Simulation summary

Ti3TaNb2Mn3Ru3 (Cmm2); hybrid DFT (HSE06); formation energy: -0.23 eV atom⁻¹
Ca2GdO3 (P-3m1); MACE-MPA-0 (machine-learned potential) (remark: not the ground state); formation energy: -3.03 eV atom⁻¹
ordered Ta0.5Nb2.5Ir (#139); MS-PBEl; formation energy: -0.28 eV atom⁻¹
HgMg2ZnSeTe3 (#38); LAK (remark: doubtful: it includes the strain energy of another functional's geometry); formation energy: -0.67 eV atom⁻¹
Ca2Mg3La (#123); WC (remark: doubtful: it includes the strain energy of another functional's geometry); formation energy: -0.08 eV atom⁻¹
Pb3ZnSTe3 (#160); PET-MAD-S 1.6 (machine-learned potential); formation energy: -0.48 eV atom⁻¹
HfCo3 (#221); SCAN; formation energy: -0.20 eV atom⁻¹
φ-AgIn2 (I4/mcm); SevenNet-0 (machine-learned potential); formation energy: -0.05 eV atom⁻¹
ordered Mo0.5W1.5Ta (#10); BEEF-vdW; formation energy: -0.08 eV atom⁻¹
HfWSe2Te2 (#187); r²SCAN+rVV10; formation energy: -0.55 eV atom⁻¹
TiAl3N4 (#221); DFT (r2SCAN); formation energy: -1.47 eV atom⁻¹
TiAg3 (#194); DFT (r2SCAN); formation energy: 0.14 eV atom⁻¹
TlKF2 (#166); DFT (LDA); formation energy: -2.31 eV atom⁻¹
Pb3Sc4O9 (#148); DFT (r2SCAN); formation energy: -2.76 eV atom⁻¹
Cs2Ca2AsBi (P4mm); SCAN (remark: doubtful: it includes the strain energy of another functional's geometry); formation energy: -0.91 eV atom⁻¹
HfN2O6F2 (#164); r²SCAN+D3(BJ); formation energy: -1.02 eV atom⁻¹